DFT results

formula, symmetry, system, method, result
Cr2 Ge1 N1, Cmcm, -, DFT-r2SCAN, net moment 0.00 μB/atom
Ca2TiReO6, P21/c, -, DFT-HSE06, net moment 0.00 μB/atom
Ge1 Ni2 O5 Zn1, Cmcm, -, r²SCAN+U, energy of formation -1.59 eV/atom
Mo6 Te6 Ti1, C2/m, -, r²SCAN+rVV10, shear modulus 20 GPa; Young's modulus 51 GPa
Ga2 O3 Pd1, P2_1, -, DFT-r2SCAN, volume 11.4 Å³/atom
Fe4 Si2 Tb1, Pnnm, NSP calculation, DFT-r2SCAN, density 8.01 g/cm³; states at Fermi level 1.426 per eV per atom
Bi2Mn4O9, C2/c, -, DFT-r2SCAN, net moment 0.53 μB/atom
Ga3 N4 Y1, P3m1, -, DFT-r2SCAN, net moment 0.00 μB/atom